Calculated properties

- monoclinic CsScSe2 (C2/c): DFT-PBEsol formation energy -1.48 eV per atom